A (001) surface slab of AuCuIn (about 14 Å thick (on the ordered crystal's own axes), with Pd for the outermost In) was studied in r²SCAN (remark: doubtful), where its density of states within about 0.2 eV of the Fermi level equals 0.416 states/eV per atom.

Within LDA, a (100)-oriented surface of orthorhombic Ti₂RuCoSi₂ in No. 31 (7.6 Å film) is found to have a density of states within about 0.2 eV of the Fermi level of 0.889 states/eV per atom.

The (010) surface of YPtAl in Pnma (4.4 Å film) was studied in PBEsol, where its density of states within about 0.2 eV of the Fermi level equals 0.795 states/eV per atom.

A (11-20)-oriented surface of rhombohedral SrAg₂Zn in No. 160 (4.5 Å film) was studied in r2SCAN+rVV10, where its density of states within about 0.2 eV of the Fermi level equals 0.320 states/eV per atom.

tetragonal MgNi₂Si₂ in No. 139 was studied in HSE06, where its density of states within about 0.2 eV of the Fermi level equals 0.393 states/eV per atom.

Within rev-vdW-DF2, a (001)-oriented surface of tetragonal FeAlGe in No. 129 (16.4 Å film) is found to have a density of states within about 0.2 eV of the Fermi level of 0.543 states/eV per atom.

Within r2SCAN+SOC, tetragonal TiCuGeSi in No. 129 is found to have a density of states within about 0.2 eV of the Fermi level of 0.493 states/eV per atom.

triclinic Cs₃Te₂Se₂ in No. 2 was studied in vdW-DF3-opt1, where its density of states within about 0.2 eV of the Fermi level equals 0.219 states/eV per atom.

tetragonal V₄W₃Cr in No. 123 was studied in WC, where its density of states within about 0.2 eV of the Fermi level equals 0.875 states/eV per atom.

A (100)-oriented surface of tetragonal PuPt₂Si₂ in No. 129 (8.4 Å film) was studied in SOGGA (remark: not the ground state), where its density of states within about 0.2 eV of the Fermi level equals 2.171 states/eV per atom, its spin polarisation near the Fermi level equals 81.69 % and its largest spin moment on one atom equals 5.237 μB.

Within optB88-vdW, tetragonal Sc₂ZrZn in No. 123 is found to have a density of states within about 0.2 eV of the Fermi level of 1.123 states/eV per atom.

Within HSE12s, hexagonal Hf₃Rh₂NiGa₃ in No. 189 is found to have a density of states within about 0.2 eV of the Fermi level of 0.386 states/eV per atom.

The (110) surface of CrPt5 in P4/mmm (7.7 Å film) was studied in r²SCAN, where its density of states within about 0.2 eV of the Fermi level equals 1.087 states/eV per atom, its spin polarisation near the Fermi level equals 33.66 % and its largest spin moment on one atom equals 3.760 μB.

A (110) surface slab of Ti₂FeIn (about 8 Å thick (on the ordered crystal's own axes), with Ga for the outermost In) was studied in r²SCAN, where its density of states within about 0.2 eV of the Fermi level equals 0.929 states/eV per atom.

tetragonal Co₃CuAl₄ in No. 123 was studied in PBEsol, where its density of states within about 0.2 eV of the Fermi level equals 0.378 states/eV per atom, its shear modulus (Hill average) equals 105.2 GPa, its Young's modulus (Hill average) equals 262.7 GPa, its elastic constant C11 equals 287.5 GPa, its elastic constant C12 equals 120.1 GPa and its elastic constant C13 equals 129.0 GPa.

hexagonal Mg₃Ir₂CuIn₃ in No. 189 was studied in r2SCAN+D3(BJ)-ATM (remark: doubtful), where its density of states within about 0.2 eV of the Fermi level equals 0.412 states/eV per atom.

A (11-20)-oriented surface of rhombohedral SrLa₂P in No. 160 (6.1 Å film) was studied in PBEsol, where its density of states within about 0.2 eV of the Fermi level equals 1.476 states/eV per atom.

The (110) surface of YRhSb in F-43m (11.4 Å film) was studied in N12, where its density of states within about 0.2 eV of the Fermi level equals 0.776 states/eV per atom.

Within PBEsol, a (001) surface slab of ScIrAl₂ (about 14 Å thick (on the ordered crystal's own axes), with Si for the outermost Al) is found to have a density of states within about 0.2 eV of the Fermi level of 0.496 states/eV per atom.

trigonal BaSr in No. 164 was studied in LDA, where its density of states within about 0.2 eV of the Fermi level equals 1.631 states/eV per atom and its mean Fermi velocity equals 1.858 10⁵ m/s.

tetragonal HfPd₂Cu in No. 123 was studied in PBEsol, where its density of states within about 0.2 eV of the Fermi level equals 0.311 states/eV per atom, its mean Fermi velocity equals 6.177 10⁵ m/s, its shear modulus (Hill average) equals 59.82 GPa, its Young's modulus (Hill average) equals 161.3 GPa, its elastic constant C11 equals 215.7 GPa and its elastic constant C12 equals 179.3 GPa.

Within PBEsol, a (100)-oriented surface of tetragonal SrAg₂GaGe in No. 107 (9.0 Å film) is found to have a density of states within about 0.2 eV of the Fermi level of 0.391 states/eV per atom.

The (010) surface of MgZrRh in Pnma (9.4 Å film) was studied in r²SCAN, where its density of states within about 0.2 eV of the Fermi level equals 0.568 states/eV per atom.

Within PBEsol, a (10-10)-oriented surface of hexagonal ZrIrP in No. 189 (16.6 Å film) (remark: doubtful: the cell's symmetry or starting geometry may have kept it from a lower structure) is found to have a density of states within about 0.2 eV of the Fermi level of 0.657 states/eV per atom.